DFT results

With r2SCAN, we obtain for LaLuO3 in Pnma ((100)-plane biaxial strain: -1.2%) a conduction-band effective mass of 2.07 mₑ.
With r2SCAN, we obtain for GaNbO4 in C2/m (uniaxially strained by +1.5% along [100], zero transverse strain) a conduction-band effective mass of 1.87 mₑ.
With rVV10, we obtain for C4H5BrClN3 in P-1 (pressurized to 0.5 GPa) (remark: doubtful) a conduction-band effective mass of 4.03 mₑ.
With r2SCAN, we obtain for C2N4O4Se3 in C2/c a conduction-band effective mass of 2.10 mₑ.
Calculations on Zn3GeS4 in Pmm2 with r²SCAN+rVV10 yield a conduction-band effective mass of 0.54 mₑ.
With LDA, we obtain for Al8P5As3 in Pm (remark: doubtful) a conduction-band effective mass of 0.31 mₑ.
Calculations on MgCd5S6 in C222 with BEEF-vdW yield a conduction-band effective mass of 0.16 mₑ.
With PBEsol, we obtain for CdBiAsO5 in P-1 ((001)-plane biaxial strain: -1.5%) a conduction-band effective mass of 1.00 mₑ.
Calculations on CaTiPb2O6 in F-43m with PBEsol yield a conduction-band effective mass of 0.37 mₑ.
With rev-vdW-DF2, we obtain for VAsO5 in P4/nmm (with the lattice vectors of VPO5) (remark: doubtful: two programs disagree under rev-vdW-DF2) a conduction-band effective mass of 1.76 mₑ.
With optB88-vdW, we obtain for Ga2Te5 in I4/m a conduction-band effective mass of 0.19 mₑ.
With optB88-vdW, we obtain for SnPtS4 in P2/m a conduction-band effective mass of 0.50 mₑ.
Calculations on Sr2HfPtO6 in C2/m (pressurized to 5 GPa) with HSE06 yield a conduction-band effective mass of 0.46 mₑ.
Calculations on MgB2S4 in I4/m with LMBJ yield a conduction-band effective mass of 0.65 mₑ.
Calculations on NaCrSe2 in P-3m1 with LDA (remark: doubtful) yield a conduction-band effective mass of 0.36 mₑ.
With PBEsol, we obtain for β-Mg2P2O7 in C2/m a conduction-band effective mass of 0.46 mₑ.
With TASK, we obtain for Cs3SO4H in P-43m (ε_[111] = -1%, uniaxial) a conduction-band effective mass of 0.62 mₑ.
Calculations on C28H32CdO9 in C2 (at 1.5 GPa) with mBEEF yield a conduction-band effective mass of 3.06 mₑ.
With TASK, we obtain for SeO3 in P-421c (pressurized to 2 GPa) a conduction-band effective mass of 0.77 mₑ.
With LDA, we obtain for AuPbSeF in P4/nmm a conduction-band effective mass of 0.30 mₑ.
With PBEsol, we obtain for Cu2CdTiSeS3 in P1 a conduction-band effective mass of 0.72 mₑ.
With r²SCAN+rVV10, we obtain for ScGa2AlN4 in Pm (pressurized to 4 GPa) a conduction-band effective mass of 0.29 mₑ.
With MGGAC, we obtain for KAu2P in I-42d ((001)-plane biaxial strain: -0.75%) (remark: doubtful) a conduction-band effective mass of 0.19 mₑ.
Calculations on FeSbTe in P21/c with AM05 (remark: doubtful) yield a conduction-band effective mass of 1.89 mₑ.
With HISS, we obtain for AgGaS2 in R-3m a conduction-band effective mass of 0.33 mₑ.
With MGGAC, we obtain for Ga4AlBAs6 in P3m1 a conduction-band effective mass of 0.16 mₑ.
With MS0, we obtain for C14H8N2Se3 in Pca21 (pressurized to 8 GPa) a conduction-band effective mass of 1.79 mₑ.
With r2SCAN, we obtain for Mg2Pb3GeSn2Te8 in C2/m (remark: doubtful) a conduction-band effective mass of 0.21 mₑ.
With PBEsol, we obtain for Cs2NaSbO4 in I-4 a conduction-band effective mass of 0.45 mₑ.
With BLYP, we obtain for Sn2MgO3 in Pmn21 ((001)-plane biaxial strain: -1%) a conduction-band effective mass of 0.52 mₑ.
Calculations on CaC2 in P-1 with r²SCAN+rVV10 (remark: doubtful) yield a conduction-band effective mass of 0.44 mₑ.
Calculations on W3MoO12 in I4mm (pressurized to 9 GPa) with mTASK (remark: doubtful) yield a conduction-band effective mass of 0.27 mₑ.